Calculated properties

Calculations on a single Ru adatom on C-covered Cu(100) (θ_C = 0.25 ML) with GGA-PBEsol (remark: not checked against measurements; the adatom is metastable, as it's lower once it enters or rearranges the surface; the added element's arrangement is assumed) yield a hopping diffusion barrier in the easiest direction of 0.432 eV. Calculations on a lone Au adatom on a coherently strained 2 ML Au overlayer on Ru(0001) with r²SCAN+rVV10 (remark: not checked against measurements; the adatom is metastable, as it's lower once it enters or rearranges the surface; the added element's arrangement is assumed) yield a hopping diffusion barrier in the easiest direction of 0.086 eV. With GGA-PBEsol, we obtain for a single W adatom on a 1-ML pseudomorphic Pd overlayer on Mo(110) (remark: not checked against measurements; the adatom is metastable, as it's lower once it enters or rearranges the surface; the added element's arrangement is assumed) a hopping diffusion barrier in the easiest direction of 1.059 eV and a barrier for exchange with a surface atom of 0.205 eV. With GGA-PBEsol, we obtain for a single W adatom on one layer of pseudomorphic Au on W(110) (remark: not checked against measurements; the adatom is metastable, as it's lower once it enters or rearranges the surface; functionals disagree on its spin; the added element's arrangement is assumed) a hopping diffusion barrier in the easiest direction of 0.684 eV and a barrier for exchange with a surface atom of 0.280 eV.